With PBEsol, we obtain for migration of Zn along a Σ3 [1-10](111) symmetric tilt grain boundary in fcc-Rh (remark: the same calculation in r2SCAN missed its lab check) an energy change on segregation from the lowest-energy site in bulk Rh (negative if energetically favourable) of -0.11 eV.

With RPBE, we obtain for Ru transport along the coincidence interface of Rh(111) with α-Al2O3(0001), Al-terminated (3:1 supercell match, relative rotation 30°, with the strain (-2.2% and -2.2%) applied to Al2O3) (remark: the same calculation in r2SCAN missed its lab check; an idealized interface; not relaxed in its magnetic state; the cell's two interfaces act on each other across the thin layer) an energy change on segregation from the lowest-energy site in bulk Rh (negative if energetically favourable) of -0.10 eV.

With RPBE, we obtain for Ru diffusion along the coincidence interface of Rh(111) with N-terminated TiN(111) (matched at 16:13 surface cells, rotated by 13.9°, TiN strained by -0.4% and -0.4%) (remark: the same calculation in r2SCAN missed its lab check; an idealized interface; not relaxed in its magnetic state) an energy change on segregation from the lowest-energy site in bulk Rh (negative if energetically favourable) of -0.10 eV.